{"formula": "LiPN2", "sg": "Pna21", "case": "temperature: 300", "xc": "DFT-HSE06", "BTE-predicted c-direction phonon thermal conductivity κ_ph at 300 K in HSE06 [W/m-K]": 49.58}